An N atom (in C9H24N3Zr; bonded to 2 C and Zr; N-C 1.45 to 1.47 Å, N-Zr 2.12 Å) of reacted Zr(NEtMe)4 (split into C9H24N3Zr (on O and Si) and C3H8N (on Si)) on dried amorphous SiO2, with strained, exposed Si and 1.4 free OH per nm² (coverage 0.69 per nm²) was studied in r²SCAN ΔSCF on r²SCAN+rVV10 geometries (remark: its lab check passed, but had no case like this; one small patch, and a learned potential made the glass; the surface is metastable, as it has a lower form; other products may be lower), where its binding energy Eb of the nitrogen 1s level with respect to the vacuum level of the surface without adsorbates (calibrated to one measured line) equals 402.34 eV.
Within HSE06 ΔSCF on r²SCAN+rVV10 geometries, an N atom (in C6H18HfN3; bonded to 2 C and Hf, and to Al of the surface; one of 2 alike) of the adsorbed product of the step Hf(NMe2)4 → Hf(NMe2)3* + NMe2* on clean AlN(10-10) (at a coverage of 1.08/nm²) (remark: its lab check passed, but had no case like this; the product may have lower forms) is found to have a binding energy Eb of the nitrogen 1s level with respect to the vacuum level of the surface without adsorbates (calibrated to one measured line) of 403.68 eV and a N 1s chemical shift referenced to the substrate's own N 1s line of 2.56 eV.
A surface N atom (bonded to 3 Si; 1.7 Å below the surface's top heavy atom; N-Si 1.73 Å; one of 3 alike) of pristine β-Si3N4(0001) was studied in HSE06 ΔSCF on r²SCAN+rVV10 geometries (remark: its lab check passed, but had no case like this; the surface is metastable, as it has a lower form), where its N 1s ionization potential (IP, relative to vacuum, aligned to one experimental line) equals 402.11 eV.
Within PBEsol ΔSCF on r²SCAN+rVV10 geometries, an N atom (bonded to 2 C and Hf, and to Hf of the surface; one of 2 alike) of intact adsorbed Hf(NEtMe)4 on HfO2(-111) (monoclinic, clean surface) (at a coverage of 0.76/nm²) (remark: its lab check passed, but had no case like this) is found to have a binding energy Eb of the nitrogen 1s level with respect to the vacuum level of the surface without adsorbates (calibrated to one measured line) of 402.89 eV.
An N atom (in C2CoNO3; bonded to O and Co, and to Ru of the surface) of reacted Co(CO)3(NO) (split into C2CoNO3 (on Al and Ru) and CO (on Ru)) on clean RuAl(110) (at a coverage of 1.00/nm²) was studied in RPBE ΔSCF on r²SCAN+rVV10 geometries (remark: its lab check passed, but had no case like this; other products may be lower), where its N 1s binding energy (referenced to the Fermi level, calibrated to one measured line) equals 399.94 eV.
An N atom (bonded to 3 F, and to Ir of the surface) of intact adsorbed NF3 on bare Ir(111) (coverage 0.98 per nm²) was studied in PBEsol ΔSCF on r²SCAN+rVV10 geometries (remark: its lab check passed, but had no case like this; at best metastable, as a reacted form is lower), where its N 1s binding energy (referenced to the Fermi level, calibrated to one measured line) equals 404.93 eV.
Within PBEsol ΔSCF on r²SCAN+rVV10 geometries, an N atom (bonded to 2 C and Hf, and to Ti of the surface; N-C 1.46 Å, N-Hf 2.10 Å, N-surface Ti 2.39 Å) of intact adsorbed Hf(NMe2)4 on clean TiN(100) (at a coverage of 0.86/nm²) (remark: its lab check passed, but had no case like this; the hole is probably overscreened in this small cell) is found to have a N 1s binding energy (referenced to the Fermi level, calibrated to one measured line) of 399.57 eV and a N 1s chemical shift referenced to the substrate's own N 1s line of 2.13 eV.
Within HSE06 ΔSCF on r²SCAN+rVV10 geometries, an N atom (bonded to 2 C and Si, and to Si of the surface; one of 2 alike) of intact adsorbed SiH(NMe2)3 on bare Si(100), with buckled dimers (p(2×2)) (coverage 0.85 per nm²) (remark: its lab check passed, but had no case like this; at best metastable, as a reacted form is lower) is found to have a binding energy Eb of the nitrogen 1s level with respect to the vacuum level of the surface without adsorbates (calibrated to one measured line) of 406.00 eV.
Within RPBE ΔSCF on r²SCAN+rVV10 geometries, an N atom (bonded to 2 C and Hf, and to Ru of the surface; one of 3 alike) of intact adsorbed HfCp(NMe2)3 on Ru(0001) (clean surface) (at a coverage of 0.99/nm²) (remark: its lab check passed, but had no case like this) is found to have a N 1s binding energy (referenced to the Fermi level, calibrated to one measured line) of 398.96 eV.
Within HSE06 ΔSCF on r²SCAN+rVV10 geometries, an N atom (bonded to 2 C and Si, and to Al of the surface) of intact adsorbed SiH(NMe2)3 on amorphous Al2O3 with 7.2 F atoms/nm² (at a coverage of 0.90/nm²) (remark: its lab check passed, but had no case like this; one small patch, and a learned potential made the glass; the surface is metastable, as it has a lower form) is found to have a binding energy Eb of the nitrogen 1s level with respect to the vacuum level of the surface without adsorbates (calibrated to one measured line) of 406.10 eV.
Within r²SCAN ΔSCF on r²SCAN+rVV10 geometries, an N atom (bonded to 3 F, and to Mo of the surface) of intact adsorbed NF3 on Mo(110) (clean surface) (at a coverage of 0.89/nm²) (remark: its lab check passed, but had no case like this; at best metastable, as a reacted form is lower) is found to have a N 1s binding energy (referenced to the Fermi level, calibrated to one measured line) of 404.80 eV.
Within r²SCAN ΔSCF on r²SCAN+rVV10 geometries, an N atom (bonded to H and 2 C) of intact adsorbed pyrrole on (111)-oriented CoSi2 with a bare surface ending in the atomic planes Si, Co, Si (at a coverage of 0.91/nm²) (remark: its lab check passed, but had no case like this) is found to have a N 1s binding energy (referenced to the Fermi level, calibrated to one measured line) of 399.89 eV.
bare tetragonal W2N(001), of the β-Mo2N type was studied in r²SCAN ΔSCF on r²SCAN+rVV10 geometries (remark: its lab check passed, but had no case like this; the surface is metastable, as it has a lower form), where its EB(N 1s) in the bulk (interior line, EF = 0, calibrated to one experimental peak) equals 398.43 eV.
Within HSE06 ΔSCF on r²SCAN+rVV10 geometries, an N atom (in C4H12N, which has no bond to the surface; bonded to 3 H and C; donating 2 H bonds to O) of reacted BuNH2 (turned into C4H12N (with H from the slab, with no bond to the surface)) on hydroxylated (001) face of anatase-phase TiO2 bearing 4.7 terminal OH groups per square nanometer (at a coverage of 0.78/nm²) (remark: the real surface's full reconstruction is left out; other products may be lower) is found to have a binding energy Eb of the nitrogen 1s level with respect to the vacuum level of the surface without adsorbates (calibrated to one measured line) of 407.35 eV.
An N atom (bonded to 2 C and Si, and to Al of the surface) of intact adsorbed SiH3(NEt2) on clean NiAl(110) (at a coverage of 1.08/nm²) was studied in r²SCAN ΔSCF on r²SCAN+rVV10 geometries (remark: its lab check passed, but had no case like this), where its N 1s binding energy (referenced to the Fermi level, calibrated to one measured line) equals 399.05 eV.
An N atom (in C2H6N; bonded to 2 C, and to Zr of the surface) of the adsorbed product of the step Hf(NMe2)4 → Hf(NMe2)3* + NMe2* on ZrO2(-111) (monoclinic, clean surface) (at a coverage of 0.75/nm²) was studied in r²SCAN ΔSCF on r²SCAN+rVV10 geometries (remark: its lab check passed, but had no case like this; the product may have lower forms), where its binding energy Eb of the nitrogen 1s level with respect to the vacuum level of the surface without adsorbates (calibrated to one measured line) equals 401.95 eV.
Within RPBE ΔSCF on r²SCAN+rVV10 geometries, an N atom (bonded to 2 H and C, and to Cu of the surface) of intact adsorbed aniline on Cu(111) (clean surface) (at a coverage of 1.14/nm²) (remark: its lab check passed, but had no case like this) is found to have a N 1s binding energy (referenced to the Fermi level, calibrated to one measured line) of 400.20 eV.
Within r²SCAN ΔSCF on r²SCAN+rVV10 geometries, an N atom (in C8H24N4Ta; bonded to 2 C and Ta, and to Rh of the surface; one of 2 alike) of reacted Ta(NMe2)5 (split into C8H24N4Ta (on Rh) and C2H6N (on Rh)) on Rh(111) (clean surface) (at a coverage of 1.01/nm²) (remark: its lab check passed, but had no case like this; other products may be lower) is found to have a N 1s binding energy (referenced to the Fermi level, calibrated to one measured line) of 398.39 eV.